## Pd2Au3In2Sb3 (P2/m)
PBE results
average DOS within approximately ±0.2 eV of the Fermi level: 0.407 states/eV per atom

## HgCoPb<sub>2</sub>O<sub>4</sub> (P4/mmm)
PBE results
average DOS within approximately ±0.2 eV of the Fermi level: 0.508 states/eV per atom
degree of spin polarisation around E<sub>F</sub>: -51.42 %
largest local spin magnetic moment μ<sub>spin</sub>: 1.371 μ_B

## Hf2CN (P4/mmm)
r2SCAN+SOC results
average DOS within approximately ±0.2 eV of the Fermi level: 0.207 states/eV per atom
average band velocity magnitude at E<sub>F</sub>: 9.476 10⁵ m/s

## PtPdNi2Ge4 (Pm)
PBEsol results
average DOS within approximately ±0.2 eV of the Fermi level: 0.281 states/eV per atom

## hcp Ag (P63/mmc)
PBE results
average DOS within approximately ±0.2 eV of the Fermi level: 0.295 states/eV per atom
average band velocity magnitude at E<sub>F</sub>: 13.01 10⁵ m/s

## ZrVN2 (P-3m1), -1.5% biaxial strain in the (0001) plane
r2SCAN results
average DOS within approximately ±0.2 eV of the Fermi level: 0.640 states/eV per atom
average band velocity magnitude at E<sub>F</sub>: 3.414 10⁵ m/s

## Fe2PtNi (P3m1)
SCAN results
average DOS within approximately ±0.2 eV of the Fermi level: 0.904 states/eV per atom
average band velocity magnitude at E<sub>F</sub>: 3.277 10⁵ m/s
degree of spin polarisation around E<sub>F</sub>: -65.49 %
largest local spin magnetic moment μ<sub>spin</sub>: 3.020 μ_B

## AgCuIn2 (Pmm2), at 8 GPa
LAK results
average DOS within approximately ±0.2 eV of the Fermi level: 0.235 states/eV per atom
average band velocity magnitude at E<sub>F</sub>: 9.981 10⁵ m/s

## NiSi2 (Fm-3m), -3% uniaxial strain along [110]
PBEsol results
average DOS within approximately ±0.2 eV of the Fermi level: 0.299 states/eV per atom
average band velocity magnitude at E<sub>F</sub>: 6.345 10⁵ m/s
strain energy: 5.818 meV per atom
σ (uniaxial, tension positive): -4.959 GPa

## VMoS<sub>2</sub>Se<sub>2</sub> (P-6m2)
PBE+D3(BJ) results
average DOS within approximately ±0.2 eV of the Fermi level: 0.426 states/eV per atom
degree of spin polarisation around E<sub>F</sub>: -44.62 %
largest local spin magnetic moment μ<sub>spin</sub>: 0.629 μ_B

## LaYFe2O6 (R32)
PBE results
average DOS within approximately ±0.2 eV of the Fermi level: 0.590 states/eV per atom
degree of spin polarisation around E<sub>F</sub>: -67.95 %
largest local spin magnetic moment μ<sub>spin</sub>: 2.753 μ_B

## NiIrGeSi (P4mm)
rSCAN results
average DOS within approximately ±0.2 eV of the Fermi level: 0.355 states/eV per atom
average band velocity magnitude at E<sub>F</sub>: 5.174 10⁵ m/s